First-principles data

With optB88-vdW, we obtain for Ag_In in LaZnIn (space group P63mc) (1 in every 8 substituted) a density of states within about 0.4 eV of the Fermi level of 0.568 states/eV per atom.
Calculations on La2Pt3IrSn4 (space group C222) with vdW-DF-cx yield a density of states within about 0.4 eV of the Fermi level of 0.605 states/eV per atom.
Calculations on CrW5Os2S8 (space group P1) with DFT-r2SCAN yield a bulk modulus of 150 GPa.
Calculations on the (111) surface of Rb2ReI6 (space group Fm-3m) (13.0 Å film) with DFT-HSE06 (remark: not the ground state) yield an ionization energy of 6.13 eV.
Calculations on Ag3Cu2Al2 (space group R3m) with DFT-PBEsol (remark: without LO-TO splitting) yield a top optical phonon of 298 cm-1.
Calculations on neutral Sb_i in ordered AlP0.6Sb0.4 (space group Imm2) (supercell of 50 atoms) with mBEEF yield a computed widest gap near the Fermi level of 0.726 eV and a computed gap between filled and empty levels of 0.000 eV.
Calculations on a (110) thin film of MnNi2Al3 (t ≈ 8 Å, outermost Al atoms replaced with In) with DFT (LDA) yield a density of states within about 0.2 eV of the Fermi level of 0.555 states/eV per atom, a spin polarisation near the Fermi level of -6.09 % and a largest spin moment on one atom of 2.521 μB.
Calculations on Co3Ga2Al2 (0001) (space group R-3m) (19.2-Å-thick slab) with DFT (LDA) (remark: doubtful: it includes the strain energy of another functional's geometry) yield a surface energy of 1.71 J/m2.